Computed values

ωB97M-V//PBE0-D3(BJ) gives the gas-phase reaction Si(OMe)3(O2CH) → SiH(OMe)3 + CO2 (remark: not checked against measurements) a one-step enthalpy of the transition state relative to the reactants at 298 K of 229.9 kJ/mol, a ΔG^‡ for one step at 298 K, 1 bar of 235 kJ/mol, a ΔG^‡ for one step at 500 K, 1 bar of 237 kJ/mol and a ΔG^‡ for one step at 700 K, 1 bar of 239 kJ/mol. PBE0-D3(BJ)//ωB97X-D3(BJ) gives the insertion reaction SiH(CH₃)₃ + SiH₂ → CH₃SiH₂SiH(CH₃)CH₃ in the gas phase (remark: the same calculation in ωB97M-V missed its lab check on activation energies) an activation enthalpy at 298 K relative to the separated reactants on the singlet surface of 15.7 kJ/mol. PBE0-D3(BJ) predicts that the gas-phase reaction In(iPr-fmd)3 + NH3 → In(NH2)(iPr-fmd)2 + HiPr-fmd (iPr-fmd: N,N'-diisopropylformamidinato) (remark: not checked against measurements; the saddle lies below the separated products; the barrier from the reactants' complex may be much higher) has a one-step activation enthalpy at 298 K relative to the separated reactants of -8.2 kJ/mol and an activation entropy at 298 K and 1 bar for a single step, relative to separated reactants of -139 J/(mol K). ωB97M-V//ωB97X-D3(BJ) predicts that the silyl-transfer reaction Al(C₂H₅)₃ + Si₂H₆ → Al(C₂H₅)₂(SiH₃) + SiH₃CH₂CH₃ in the gas phase (remark: not checked against measurements) has an activation enthalpy at 298 K relative to the separated reactants on the singlet surface of 117.5 kJ/mol.